First-principles data

When V<sub>2</sub>CrTa<sub>3</sub>C<sub>6</sub> (C2/m) (biaxially strained by +1.6% in the (100) plane) is calculated with PBEsol, the net magnetic moment is 0.12 μB per atom.
When BaSr<sub>2</sub>Ru<sub>3</sub>O<sub>9</sub> (Cmmm) (biaxially strained by -4.5% in the (100) plane) is calculated with MS2 (remark: doubtful: the cell isn't fully relaxed), the net magnetic moment is 0.33 μB per atom.
We ran PBEsol on AgMnO<sub>2</sub> (P6<sub>3</sub>/mmc) (remark: not the ground state; doubtful: the run may have ended in a false, metastable or unconverged electronic or spin state) and found that its net magnetic moment is 0.96 μB per atom.
We ran PBEsol on Bi<sub>2</sub>FeAlO<sub>6</sub> (P4/mmm) (under 4.5 GPa) (remark: doubtful) and found that its net magnetic moment is 0.22 μB per atom.